- AgKRbAs in Ama2: r2SCAN+rVV10 electron density of states mass 0.64 m_e, effective density of conduction states at 300 K 1.3e+19 per cm³, distance to the next conduction band 0.04 eV, hole mass 3.8 m_e, hole density of states mass 6.0 m_e, effective density of valence states at 300 K 3.7e+20 per cm³
- CdCs₂I₂Cl₂ in I4/mmm: r2SCAN+rVV10 electron density of states mass 0.45 m_e, effective density of conduction states at 300 K 7.6e+18 per cm³, distance to the next conduction band 2.63 eV, hole mass 3.1 m_e, hole density of states mass 10 m_e, effective density of valence states at 300 K 8e+20 per cm³
- C₁₆H₁₈Se₂ in P1̄: r2SCAN+rVV10 electron density of states mass 2.6 m_e, effective density of conduction states at 300 K 1.1e+20 per cm³, distance to the next conduction band 0.53 eV, hole mass 6.9 m_e, hole density of states mass 6.2 m_e, effective density of valence states at 300 K 3.9e+20 per cm³
- Mn₂CsO₄ in Pmmn: r2SCAN+U electron density of states mass 0.81 m_e, effective density of conduction states at 300 K 1.8e+19 per cm³, distance to the next conduction band of its spin 0.00 eV, distance to the conduction bottom of the other spin 0.79 eV, hole mass 2.3 m_e, hole density of states mass 2.2 m_e
- GdWO4Br in P-1: r2SCAN meta-GGA electron density of states mass 2.0 m_e, effective density of conduction states at 300 K 7.2e+19 per cm³, distance to the next conduction band of its spin 0.04 eV, distance to the conduction bottom of the other spin 0.03 eV, hole mass 1.2 m_e, hole density of states mass 4.2 m_e
- AlMg₂CuSe₄ in I4̄2m: r2SCAN meta-GGA electron density of states mass 0.19 m_e, effective density of conduction states at 300 K 2.1e+18 per cm³, distance to the next conduction band 0.53 eV, hole mass 3.3 m_e, hole density of states mass 3.8 m_e, effective density of valence states at 300 K 1.9e+20 per cm³
- PbCa₂Cl₆ in P3̄1m: r2SCAN+rVV10 electron density of states mass 4.1 m_e, effective density of conduction states at 300 K 2.1e+20 per cm³, distance to the next conduction band 0.00 eV, hole mass 0.86 m_e, hole density of states mass 0.81 m_e, effective density of valence states at 300 K 1.8e+19 per cm³
- NdLaNa₂Se₄ in P2/m: r2SCAN+rVV10 electron density of states mass 0.87 m_e, effective density of conduction states at 300 K 2e+19 per cm³, distance to the next conduction band 0.04 eV, hole mass 1.2 m_e, hole density of states mass 3.4 m_e, effective density of valence states at 300 K 1.6e+20 per cm³
- C9H8Cl3NO2 in P-1: r2SCAN+rVV10 electron density of states mass 6.2 m_e, effective density of conduction states at 300 K 3.9e+20 per cm³, distance to the next conduction band 0.01 eV, hole mass 10 m_e, hole density of states mass 9.3 m_e, effective density of valence states at 300 K 7.1e+20 per cm³
- NaLiMoCl6 in P-31c: r2SCAN+U electron density of states mass 1.2 m_e, effective density of conduction states at 300 K 3.5e+19 per cm³, distance to the next conduction band of its spin 0.05 eV, distance to the conduction bottom of the other spin 1.32 eV, hole mass 2.8 m_e, hole density of states mass 3.1 m_e
- PuIn₂KCl₆ in R3: r2SCAN+rVV10 electron density of states mass 31 m_e, effective density of conduction states at 300 K 4.3e+21 per cm³, distance to the next conduction band of its spin 0.01 eV, hole density of states mass 23 m_e, effective density of valence states at 300 K 2.8e+21 per cm³, distance to the next valence band of its spin 0.22 eV
- SmLaRb₂O₄ in P2/m: r2SCAN meta-GGA electron density of states mass 0.89 m_e, effective density of conduction states at 300 K 2.1e+19 per cm³, distance to the next conduction band 0.06 eV, hole mass 1.5 m_e, hole density of states mass 1.6 m_e, effective density of valence states at 300 K 4.9e+19 per cm³
- V₉InS₁₂ in R3̄: r2SCAN meta-GGA electron density of states mass 8.9 m_e, effective density of conduction states at 300 K 6.7e+20 per cm³, distance to the next conduction band of its spin 0.08 eV, hole mass 4.6 m_e, hole density of states mass 3.1 m_e, effective density of valence states at 300 K 1.4e+20 per cm³
- BeCs₂Br₄ in P2₁/m: r2SCAN+rVV10 electron density of states mass 0.36 m_e, effective density of conduction states at 300 K 5.4e+18 per cm³, distance to the next conduction band 0.66 eV, hole mass 1.6 m_e, hole density of states mass 3.2 m_e, effective density of valence states at 300 K 1.4e+20 per cm³
- Na3LaSc2Se6 in C2/m: r2SCAN+rVV10 electron density of states mass 1.3 m_e, effective density of conduction states at 300 K 3.9e+19 per cm³, distance to the next conduction band 0.22 eV, hole mass 0.81 m_e, hole density of states mass 1.4 m_e, effective density of valence states at 300 K 4e+19 per cm³
- BiKPo₂ in R3̄m: r2SCAN+rVV10 electron density of states mass 0.13 m_e, effective density of conduction states at 300 K 1.2e+18 per cm³, distance to the next conduction band 1.21 eV, hole mass 1.3 m_e, hole density of states mass 7.2 m_e, effective density of valence states at 300 K 4.9e+20 per cm³
- PtAgO₂ in P2/m: r2SCAN meta-GGA electron density of states mass 1.3 m_e, effective density of conduction states at 300 K 3.8e+19 per cm³, distance to the next conduction band 1.22 eV, hole mass 2.7 m_e, hole density of states mass 3.2 m_e, effective density of valence states at 300 K 1.4e+20 per cm³
- Cs6MgCl8 in Fm-3m: r2SCAN+rVV10 electron density of states mass 0.57 m_e, effective density of conduction states at 300 K 1.1e+19 per cm³, distance to the next conduction band 1.18 eV, hole mass 3.1 m_e, hole density of states mass 10 m_e, effective density of valence states at 300 K 8.4e+20 per cm³
- AcSmRb₂Te₄ in P2/m: r2SCAN+rVV10 electron density of states mass 0.83 m_e, effective density of conduction states at 300 K 1.9e+19 per cm³, distance to the next conduction band 0.05 eV, hole mass 0.70 m_e, hole density of states mass 1.1 m_e, effective density of valence states at 300 K 2.9e+19 per cm³
- ZrCoNaSe₃ in P2₁/m: r2SCAN meta-GGA electron density of states mass 0.72 m_e, effective density of conduction states at 300 K 1.5e+19 per cm³, distance to the next conduction band of its spin 0.27 eV, hole mass 2.6 m_e, hole density of states mass 4.6 m_e, effective density of valence states at 300 K 2.5e+20 per cm³
- PuLa₃K₄Te₈ in R3̄m: r2SCAN+rVV10 electron density of states mass 8.1 m_e, effective density of conduction states at 300 K 5.8e+20 per cm³, distance to the next conduction band of its spin 0.00 eV, distance to the conduction bottom of the other spin 0.75 eV, hole mass 3.6 m_e, hole density of states mass 1.6 m_e
- UCu₂Ra₂S₅ in C2/m: r2SCAN meta-GGA electron density of states mass 8.3 m_e, effective density of conduction states at 300 K 6e+20 per cm³, distance to the next conduction band of its spin 0.13 eV, hole mass 2.5 m_e, hole density of states mass 3.3 m_e, effective density of valence states at 300 K 1.5e+20 per cm³
- AuPdNaO₄ in Imma: r2SCAN meta-GGA electron density of states mass 15 m_e, effective density of conduction states at 300 K 1.5e+21 per cm³, distance to the next conduction band 0.19 eV, hole mass 2.6 m_e, hole density of states mass 6.6 m_e, effective density of valence states at 300 K 4.3e+20 per cm³
- CaLa2Cu2O7 in I4/mmm: r2SCAN meta-GGA electron density of states mass 1.9 m_e, effective density of conduction states at 300 K 6.3e+19 per cm³, distance to the next conduction band of its spin 0.80 eV, hole mass 0.45 m_e, hole density of states mass 2.4 m_e, effective density of valence states at 300 K 9.3e+19 per cm³